First-principles data

RPBE gives S diffusion along the coincidence interface of Rh(111) with Si-terminated 3C-SiC(111) (matched at 4:3 surface cells, rotated by 30°, SiC strained by 0.7% and 0.7%) (remark: the same calculation in r2SCAN missed its lab check; an idealized interface) a migration energy of the substitutional sulfur–rhodium vacancy complex along [1̄01] of 0.92 eV, a migration energy of the substitutional sulfur–rhodium vacancy complex along [12̄1] of 0.92 eV, a S interstitial/interstitialcy migration energy, [1̄01] direction of 1.26 eV and a S interstitial/interstitialcy migration energy, [12̄1] direction of 1.26 eV.

RPBE gives S diffusion along the coincidence interface of Rh(111) with O-terminated α-quartz SiO2(0001) (matched at 13:4 surface cells, rotated by 13.9°, SiO2 strained by -1.5% and -1.5%) (remark: the same calculation in r2SCAN missed its lab check; an idealized interface) a migration energy of the substitutional sulfur–rhodium vacancy complex along [1̄01] of 2.03 eV, a migration energy of the substitutional sulfur–rhodium vacancy complex along [12̄1] of 2.03 eV, a S interstitial/interstitialcy migration energy, [1̄01] direction of 0.97 eV and a S interstitial/interstitialcy migration energy, [12̄1] direction of 0.97 eV.